Simulation summary

Crystal, Space group, Case, Theory, Remark, Result
Al2SeS, "P-6m2, No. 187", -0.75% biaxial strain parallel to (0001), PBE+D3(BJ), without LO-TO splitting, highest optical phonon frequency at Γ 488 1/cm
intermetallic Fe2CoMn, "R3m, No. 160", -, PET-OMat-S (machine-learned potential), -, lowest Γ-point phonon frequency excluding acoustic modes (imaginary reported as negative) 120.9 1/cm
FePt3Ni2, Pmmm, "+1.5% biaxial strain in the (001) plane, other dimensions held", PET-OMat-S (machine-learned potential), -, total energy per atom referenced to zero strain 8.686 meV/atom; half-trace of the in-plane stress tensor (compression negative) 6.590 GPa
Co3Ti3Ge2Si, "P-6, No. 174", -, WC, -, DOS within ~0.2 eV of EF 0.778 states/eV per atom
Zn4SSeTe2, "P3m1, No. 156", -, MACE-MPA-0 (machine-learned potential), -, atomic volume 25.9 Å³ per atom
HfTa3Si4, Pmmm, at 20 GPa, PET-OMAD-S (machine-learned potential), -, atomic volume 14.3 Å³ per atom
TiSi2O6, "C2, No. 5", using the Si2GeO6 cell parameters, GGA-PBE, doubtful, "⟨dNN⟩ (Ti site, 4-fold coordination) 1.811 Å"
CoPt2NiGe4 (cobalt platinum nickel germanide), "Pm, No. 6", -, GGA-PBEsol, -, DOS within ~0.2 eV of EF 0.360 states/eV per atom